Simulation summary

According to r2SCAN+D3(BJ), YBO2Se (Cmc2_1, no. 36) has a static ε_r of 9.3.
According to r²SCAN, Ca6ZrSe8 (Fm-3m) (-1.5% biaxial strain in the (001) plane) has a cell volume per atom of 26.6 A^3/atom.
According to PBEsol+SOC, Gd2MnFe2 (Immm, no. 71) (at 7.5 GPa) has a net magnetization of 2.63 μ_B/atom.
According to GGA-PBEsol, Lu2Zr2Ag (I4/mmm, no. 139) (on the lattice of Sc2Zr2Ag) has a lowest Γ-point phonon frequency excluding acoustic modes (imaginary reported as negative) of 64.23 cm⁻¹.
According to r²SCAN, MgCd5Pt4Au2 (I4/mmm, no. 139) has a calculated density of 14.04 g cm⁻³, an average nearest-neighbor distance of 2.841 angstrom, a unit-cell parameter a of 4.230 angstrom, a length of lattice vector c of 23.26 angstrom, an avg. distance from Mg to its 12 NNs of 2.864 angstrom and an avg. distance from Cd to its 12 NNs of 2.920 angstrom.
At the r2SCAN+D3(BJ) level, Ra2MgCaSe4 (P2/m, no. 10) shows a formation enthalpy of -1.97 eV per atom.
At the HSE06+D3 level, CNH6F (R3m, no. 160) shows a calculated E_g of 8.00 eV.
At the GGA-PBEsol level, LiAgAlGaS4 (I-4) shows a static ε_r of 8.2.
According to SOGGA, SrEuAu2P2 (Imm2, no. 44) has a calculated E_g of 0.00 eV.
At the r²SCAN level, Si3C2 (Cm, no. 8) (+0.8% biaxial strain in the (001) plane) shows a cell volume per atom of 12.0 A^3/atom.
According to PET-OMat-S (machine-learned potential), Sc3IrGa5 (P-62m, no. 189) has an elastic tensor component C44 of 78.26 GPa, a Poisson's ratio from the Hill-averaged bulk and shear moduli of 0.245, an aggregate compressional wave velocity V_P of 5.016 km s⁻¹, a transverse elastic wave velocity in the polycrystal of 2.917 km s⁻¹ and a Debye temperature Θ_D from the average sound velocity of 369.0 K.
At the CHGNet 0.3.0 (machine-learned potential) level, Na2GeN2 (I4/mmm) (-0.75% biaxial strain in the (100) plane) shows a lowest Γ-point phonon frequency excluding acoustic modes (imaginary reported as negative) of -181.0 cm⁻¹.
At the r²SCAN level, BaCaAg2As2 (P-3m1) (-2% biaxial strain in the (11-20) plane) shows a lowest Γ-point phonon frequency excluding acoustic modes (imaginary reported as negative) of 35.86 cm⁻¹.
According to mTASK, Sr2Ca4TeSe2S3 (C2) has a hole effective mass m_h* harmonically averaged over directions of 0.605 m₀.
According to HSE, Pd3Ge (Pm-3m) (on the lattice of Pd3Sn) has a DOS within ~0.2 eV of E_F of 0.258 states/eV per atom and an average v_F of 2.763 10⁵ m/s.
At the r2SCAN+D3(BJ) level, V2CSe2 (R-3m) (on the lattice of Nb2CSe2) shows a DOS within ~0.2 eV of E_F of 0.429 states/eV per atom.
According to r2SCAN+D4, Ca5SeS3Te (Cm, no. 8) has a hole effective mass m_h* harmonically averaged over directions of 0.521 m₀.
At the HSE06+D3(BJ) level, Au2BrI (P-421m) (+0.5% uniaxial strain along [110]) (remark: doubtful: it relaxed to a cell whose proportions differ from the given one's by over 8%) shows a lowest Γ-point phonon frequency excluding acoustic modes (imaginary reported as negative) of 23.76 cm⁻¹.
At the r²SCAN level, BiSbO3 (Pna2_1, no. 33) (-1.5% uniaxial strain along [100]) shows a longest center-to-vertex distance in the Sb coordination polyhedron of 2.017 angstrom and a mean transverse strain ε_trans of 0.463 %.
According to HSE06@PBE, Rb3OBr (Pm-3m, no. 221) has a calculated E_g of 1.84 eV.
According to r²SCAN, Zn3Se2O (Cmc21) has a hole effective mass m_h* harmonically averaged over directions of 0.858 m₀, a largest normal-mode wavenumber at the simulation cell's Brillouin-zone center of 451.0 cm⁻¹ and a ΔH_mix relative to ZnO (P63mc) and ZnSe (P63mc) of 67.05 meV atom⁻¹.
At the PBEsol+D3(BJ) level, AgAlO2 (P6_3/mmc, no. 194) (+1% uniaxial strain along [0001]) shows a lowest Γ-point phonon frequency excluding acoustic modes (imaginary reported as negative) of 52.43 cm⁻¹, an average high-frequency dielectric constant of 6.096, a long-wavelength refractive index n_∞ averaged over polarisation directions of 2.469 and an optical anisotropy Δn (n_e − n_o) of -0.164.
According to r²SCAN, Ir2Pd3 (C2/m, no. 12) has a DOS within ~0.4 eV of E_F of 1.206 states/eV per atom.
At the CHGNet 0.3.0 (machine-learned potential) level, bct Si (I4/mmm, no. 139) (+1.5% uniaxial strain along [001]) shows an E_strained − E_unstrained of 1.553 meV atom⁻¹ and a uniaxial stress (+ tensile, − compressive) of 1.380 GPa.